Calculated properties

| Formula | Symmetry | Theory | ΔHf [eV/atom] |
|---|---|---|---|
| NaLiUBr6 | P-31c, #163 | r2SCAN+U | -1.69 |
| Ti2Br3Cl3 | Pm | r2SCAN+U+rVV10 | -1.64 |
| RbSb(AsO4)2 | R-3 | DFT-r2SCAN | -1.53 |
| SrLaNi10 | Pmmm, #47 | DFT-r2SCAN | -0.11 |